Calculated properties

* monoclinic HfO2 (P2_1/c, no. 14), titanium-hydrogen pair (Ti_Hf–H_i), charge 0, C1 symmetry, local vibrational mode: the highest of 3, mainly a stretch of O-H: DFT (r2SCAN) (remark: rough, as the stretch pulls hard on its neighbours) harmonic vibrational frequency 3340 1/cm, ω_harm (defect H → D) 2431 1/cm, ¹⁸O-labelled mode wavenumber in the harmonic approximation (label replacing one ¹⁶O at 0.98 Å from the H of the defect) 3329 1/cm
* amorphous In-Ga-Zn-O (In:Ga:Zn = 3:1:2), Zn atom (bonded to 3 O; 3.61 Å from the defect) at an O vacancy with one H 3.6 Å away (charge -1; as H on metal; the missing O was bonded to 3 In and 1 Ga; the metals nearest to the vacant site are Zn at 1.5 Å, Ga at 1.6 Å, In at 2.5 Å, Zn at 2.8 Å and Zn at 3.5 Å): LAK on r2SCAN geometries (remark: such values missed their lab check; a learned potential made the glass; it may ionize in a larger cell; metals trap two of the electrons, and in HSE06 such forms are almost never as stable as charge +1) ⁶⁷Zn NMR quadrupolar coupling parameter C_Q 50.4 MHz
* wurtzite GaN with Ca on 8.33% of the cation sites and Sn on 8.33% of the cation sites, stress-free, one quasi-random Ga40Ca4Sn4N48 cell, lowest unconstrained path found for polarization reversal in 48 formula units: HSE06 on r2SCAN+rVV10 geometries computed electronic band gap (at the transition state) 2.36 eV
* the reaction CH3CH2I* → CH3CHI* + H* on Mo(110) precovered with 4.5 N(CH3)2 per nm², 1.12 nm² cell: optB88-vdW//rev-vdW-DF2 (remark: the same calculation in rev-vdW-DF2 missed its lab check on clean surfaces' barriers; the layer rearranges into a higher form than its reference, and a lower one may exist; the clean surface's value is doubtful; a reactant or product has no intact minimum; further bonds break past the saddle) transition-state energy relative to that on the clean surface, both referenced to the gas phase 2.28 eV
* initially adsorbate-free hexagonal La2O3(0001) bearing 5.8 adsorbed HF per nm², in-plane supercell area: 1.20 nm2: rev-vdW-DF2//r2SCAN+rVV10 (remark: a rebuilt layer, which a real surface needn't reach) surface-modification-induced change in vacuum level relative to the electrostatic potential at the slab center -1.48 eV
* α-Al2O3 (R-3c), Ga on Al's site next to Mg on Al's site, charge +2, spin 3/2, about C1 symmetry, nucleus: O with 4 Al at 1.87 to 2.02 Å, 4.59 Å from the atom with the most spin: hybrid DFT (HSE06) ¹⁷O Fermi contact term -6.56 MHz, ¹⁷O dipolar hyperfine coupling T (A∥ = a_iso + 2T) -7.50 MHz, quadrupolar coupling constant χ of oxygen-17 -0.98 MHz, nuclear quadrupole coupling asymmetry η 0.81, N↑ − N↓ in the atom's Voronoi cell 0.128 electrons, l = 0 projected spin population in the atom's PAW sphere 0.003 electrons
* Si-H cleavage reaction between the F⁻ anion and silicon in aqueous media (cluster model: SiH(SiH3)F-H), extra explicit waters: 3, etchant: 1 M, mechanism: associative: DLPNO-CCSD(T)/CBS//B3LYP-D4 plus ωB97M-V/SMD solvation (remark: this method missed its lab check) Gibbs free energy of the reactant complex relative to the separated reactants at 25 °C 29.3 kJ/mol, relative Gibbs energy of the intermediate adduct (25 °C, separated reactants taken as zero) 7.5 kJ/mol, Gibbs free energy of TS2 (Si–H bond cleavage with H transfer) relative to the separated reactants at 25 °C 98.9 kJ/mol, free energy of the product complex with respect to the isolated reactants at 25 °C -73.6 kJ/mol
* breakup of the adsorbed acetylacetonate complex Al(CH3CH(CH2)CH3)(acac) into the adsorbates Al(acac) and CH3CH(CH2)CH3 on aluminum/ruthenium-terminated RuAl(110), acac: acetylacetonate: rev-vdW-DF2 (remark: this method missed its lab check) activation energy (Ea) relative to the adsorbed reactant state 1.13 eV
* wurtzite ZnO, clean (10-10) surface, ordered monolayer of the thiol C2H6S (R-SH → RS* + H*, R = ethyl, H* on a surface anion): optB88-vdW on rev-vdW-DF2 geometries (remark: not checked against measurements; a small difference, which magnifies errors) incremental reaction energy per added molecule (2.98 → 3.98 nm⁻², negative if exothermic) -1.9 eV, incremental reaction energy per added molecule (3.98 → 4.47 nm⁻², negative if exothermic) -1.5 eV
* bare Pt(111), Si atom (in SiH; bonded to H, and to 3 Pt of the surface; one of 2 alike) of reacted Si2H6 (split into 2 × SiH (on Pt) and 4 × H (on Pt)), coverage 0.94 per nm²: RPBE ΔSCF on r2SCAN+rVV10 geometries (remark: not checked against measurements; other products may be lower) vacuum-referenced Si 2p3/2 binding-energy shift (work function of the adsorbate-free surface added) vs. gas-phase Si2H6 (Si bonded to 3 H and Si) -1.32 eV
* INT-2 in the H2O2-driven aqueous oxidation of the In-P bond of In(OH)2(H2O)-PH2 representing InP, no further explicit waters, etchant at 1 mol/L, multistep oxidation; at this point: with the bond whole and a new group other than water on the metal: B3LYP-D4/C-PCM In-P bond distance (bond to the leaving group) 2.733 Å
* α-cristobalite SiO2(101) with 4.9 single silanols per nm², band of the O-H stretch of weakly hydrogen-bonded OH bonded to Si (one mode per cell) at the reacting site before the step O-HfCl3* + iPrOH → O-HfCl2(OiPr)* + HCl (earlier: HfCl4 binds at O-H and loses Cl as HCl), 1.6 nm² cell: DFT (PBEsol) (remark: not checked against measurements) IR intensity per cell from the dynamic dipole normal to the surface 1.2 km/mol
* vapor-phase ligand metathesis of Mo(CH2CHCH2)4 with BH3 giving MoH(CH2CHCH2)3 and BH2CH2CHCH2: ωB97M-V//ωB97X-D3(BJ) Eckart transmission coefficient for the highest-energy transition state at 100 °C 1.1, Eckart transmission coefficient for the highest-energy transition state at 200 °C 1, Eckart transmission coefficient for the highest-energy transition state at 300 °C 1, Eckart transmission coefficient for the highest-energy transition state at 400 °C 1
* amorphous In-Ga-Zn-O (In:Ga:Zn = 3:1:1), In atom (bonded to 6 O; 3.81 Å from the defect) at interstitial H (charge -1; as H on metal; nearest metals Zn at 1.7 Å, In at 1.8 Å, Zn at 2.8 Å, Ga at 3.1 Å and In at 3.2 Å): LAK on r2SCAN geometries (remark: such values missed their lab check, which had only other elements; a learned potential made the glass; usually not the lowest form at this charge) quadrupole coupling constant C_Q of ¹¹⁵In 253 MHz
* AlN, arsenic atom occupying a nitrogen lattice site, total magnetization (μB): 1 for q = +3, 2 for q = +2: DFT (r2SCAN) (remark: the spin is unsure; a lower electronic state was found; one vibration describes it poorly; one charge would lose its carrier to a band; such barriers missed their lab check, and real ones can be far lower) hole capture barrier Eb (classical, CCD, initial charge state q = +2) 0.83 eV
* SiH2I2* dissociation to SiH2I* + I* on the (10-12) face of Si-terminated NbSi2 carrying 7.8 CH3O per nm², periodic surface cell of 1.53 square nanometres: optB88-vdW//rev-vdW-DF2 (remark: the same calculation in rev-vdW-DF2 missed its lab check on clean surfaces' barriers; the saddle has no imaginary mode on a rigid slab; the surface itself rearranges; the layer rearranges into a higher form than its reference, and a lower one may exist; any barrier to entering the layer is left out) transition-state energy relative to the gas-phase reactant 2.38 eV